DFT results

Task: estimate the r2SCAN on HSE06 geometries result for a vacancy of Al in alpha-Al2O3 (R-3c) (charge +3, spin 2, about C1 symmetry, nucleus: O with 4 Al at 1.89 to 2.05 Å, 4.46 Å from the atom with the most spin) (remark: a lower, rearranged state exists; the state is in doubt; the ground state is unsure; in a test radical the isotropic part was over 25% off the all-electron value).
Answer: isotropic ¹⁷O hyperfine constant A_iso -11.8 MHz and electron–nuclear dipolar coupling constant T for ¹⁷O (A∥ = A_iso + 2T) -10.7 MHz

Q: What does DD-PBE0 on HSE06 geometries give for C_i in monoclinic hafnia (charge +3, spin 1/2, about C1 symmetry, nucleus: O with 1 C at 1.36 Å and 3 Hf at 2.19 to 2.33 Å, 1.36 Å from the atom with the most spin) (remark: this charge is never the stable one)?
A: The isotropic ¹⁷O hyperfine constant A_iso is -34.8 MHz, the electron–nuclear dipolar coupling constant T for ¹⁷O (A∥ = A_iso + 2T) is -18.4 MHz, the ¹⁷O nuclear quadrupole coupling e²Qq/h is -7.58 MHz and the spin density integrated over the atom's Voronoi cell is 0.099 electrons.

Task: estimate the PBEsol on HSE06 geometries result for Al on Zn's site next to a vacancy of Zn in InGaZnO4 (P2/m) (Ga and Zn ordered in rows, charge 0, spin 1/2, about C1 symmetry, nucleus: O with 1 Ga at 1.90 Å and 1 Zn at 2.00 Å, with the most spin) (remark: this charge is never the stable one).
Answer: isotropic ¹⁷O hyperfine constant A_iso -21.2 MHz, electron–nuclear dipolar coupling constant T for ¹⁷O (A∥ = A_iso + 2T) -84.8 MHz, ¹⁷O nuclear quadrupole coupling e²Qq/h -7.52 MHz and spin density integrated over the atom's Voronoi cell 0.573 electrons

Q: What does DD-PBE0 on HSE06 geometries give for Cu_i–Al_Si in alpha-quartz silica (charge +1, spin 1/2, about C1 symmetry, nucleus: O with 2 Si at 1.63 to 1.64 Å, 2.62 Å from the atom with the most spin)?
A: The isotropic ¹⁷O hyperfine constant A_iso is -9.85 MHz, the electron–nuclear dipolar coupling constant T for ¹⁷O (A∥ = A_iso + 2T) is -2.06 MHz, the ¹⁷O nuclear quadrupole coupling e²Qq/h is -5.03 MHz and the spin density integrated over the atom's Voronoi cell is 0.009 electrons.